First-principles data

| formula | space group | functional | result |
|---|---|---|---|
| monoclinic Ba4AsSBr2 | P2/m, No. 10 | r²SCAN+rVV10 | quadrupole coupling size (S) 1.74 MHz; highest NQR line (S) 0.976 MHz |
| orthorhombic GaScSi | Cmcm, No. 63 | r²SCAN | quadrupole coupling size (Ga) 11.8 MHz; highest NQR line (Ga) 6.64 MHz; field gradient Vzz (Si) -3.63 ×10²¹ V/m²; field gradient's asymmetry (Si) 0.88 |
| orthorhombic CuRuMg4La2 | Amm2, No. 38 | r²SCAN | quadrupole coupling size (Cu) 28.8 MHz; highest NQR line (Cu) 14.4 MHz |
| orthorhombic ordered Sr0.5Ca0.5Al2O4 | Imm2, No. 44 | r²SCAN | quadrupole coupling size (Ca) 2.43 MHz; highest NQR line (Ca) 0.497 MHz; field gradient Vzz (Al) -0.78 ×10²¹ V/m²; field gradient's asymmetry (Al) 0.61; quadrupole coupling size (Al) 2.75 MHz; highest NQR line (Al) 0.776 MHz |
| orthorhombic Pd3NaH2 | Cmmm, No. 65 | r²SCAN | quadrupole coupling size (H) 0.012 MHz; highest NQR line (H) 0.010 MHz |
| tetragonal LaCmO2Br2 | P4mm, No. 99 | r²SCAN+rVV10 | quadrupole coupling size (O) 0.666 MHz; highest NQR line (O) 0.181 MHz |
| K2Pu2ZrSe6 | C2/m | r²SCAN+rVV10 | quadrupole coupling size (Zr) 4.04 MHz; highest NQR line (Zr) 1.10 MHz |
| rhombohedral TiZnLa2O6 | R-3, No. 148 | r²SCAN | quadrupole coupling size (Zn) 3.75 MHz; highest NQR line (Zn) 1.12 MHz; field gradient Vzz (Ti) 1.03 ×10²¹ V/m²; field gradient's asymmetry (Ti) 0.00; quadrupole coupling size (Ti) 6.16 MHz; highest NQR line (Ti) 1.32 MHz |
| orthorhombic Pt7Ge2B2 | Cmmm, No. 65 | r²SCAN | quadrupole coupling size (B) 0.287 MHz; highest NQR line (B) 0.149 MHz |
| La2ScRh4Si3 | P-4m2 | r²SCAN | quadrupole coupling size (Sc) 17.6 MHz; highest NQR line (Sc) 3.77 MHz |
| orthorhombic CsHSi2O5 | Pnma, No. 62 | r²SCAN | quadrupole coupling size (H) 0.028 MHz; highest NQR line (H) 0.023 MHz; field gradient Vzz (Si) -3.22 ×10²¹ V/m²; field gradient's asymmetry (Si) 0.18 |
| Sr2GaMoO6 | P21/c | r²SCAN+U | quadrupole coupling size (Ga) 19.4 MHz; highest NQR line (Ga) 9.84 MHz; field gradient Vzz (Mo) 6.83 ×10²¹ V/m²; field gradient's asymmetry (Mo) 0.11; quadrupole coupling size (Mo) 3.63 MHz; highest NQR line (Mo) 1.09 MHz |
| orthorhombic SrKPO4 | Pnma, No. 62 | r²SCAN | quadrupole coupling size (Sr) 35.6 MHz; highest NQR line (Sr) 5.45 MHz; field gradient Vzz (P) -0.48 ×10²¹ V/m²; field gradient's asymmetry (P) 0.61 |
| monoclinic GaBeKBr4 | P2_1/m, No. 11 | r²SCAN+rVV10 | quadrupole coupling size (Be) 0.093 MHz; highest NQR line (Be) 0.053 MHz; field gradient Vzz (Ga) -0.94 ×10²¹ V/m²; field gradient's asymmetry (Ga) 0.83; quadrupole coupling size (Ga) 3.87 MHz; highest NQR line (Ga) 2.14 MHz |
| RaYCuSe3 | Cmcm | r²SCAN+rVV10 | quadrupole coupling size (Cu) 5.10 MHz; highest NQR line (Cu) 2.60 MHz |
| TiZnGa2 | P4/mmm | r²SCAN | quadrupole coupling size (Zn) 12.7 MHz; highest NQR line (Zn) 3.81 MHz; field gradient Vzz (Ga) 7.57 ×10²¹ V/m²; field gradient's asymmetry (Ga) 0.36; quadrupole coupling size (Ga) 31.3 MHz; highest NQR line (Ga) 16.0 MHz |